Computed values

formula, space group, system, theory, remark, ΔE_sub [eV]
SrBi2O6, P-31m, "Co substituting for Bi, 1 in 6", r²SCAN+rVV10, -, 1.01
La4Ni3Pb4, R3, "K substituting for La (7-fold site), 1 in 12", r²SCAN, -, 1.34
Rh3Al, I4/mmm, "Hg substituting for Al, 1 in 8", MACE-MPA-0 (machine-learned potential), -, 2.73
full-Heusler Co₂GeMn, -, "In_Ge center, 1-in-8 replacement", GGA-PBEsol, -, 1.28
C₂LiO₆Sc, No. 148, "Ge_C center, 1-in-8 replacement", MACE-MPA-0 (machine-learned potential), -, 1.05
Na₂O₄PTl, No. 121, "F_O center, 1-in-16 replacement", GGA-PBEsol, -, 1.59
Al₉NbTi₂, No. 12, "Ge_Al center (site 2 of 5), 1-in-27 replacement", rev-vdW-DF2, doubtful: it includes the strain energy of another functional's geometry, 0.14
Ag₃PSe₄, No. 31, "Te_P center, 1-in-4 replacement", r²SCAN, -, 1.27
TiW, No. 146, "vanadium replacing titanium (12-fold site), 1-in-16 replacement", r²SCAN, -, 0.11
Ti2InN, P63/mmc, "Hf substituting for Ti, 1 in 16", r²SCAN+SOC, doubtful: it includes the strain energy of another functional's geometry, 0.32
CrMoN₅W₃, No. 156, "Ta_W center (site 2 of 3), 1-in-12 replacement", GGA-PBEsol, -, -2.15
Cu₃In₄Ni₅, No. 156, "Pt_Cu center (next to 5 In and 9 Ni), 1-in-9 replacement", r²SCAN, -, -0.63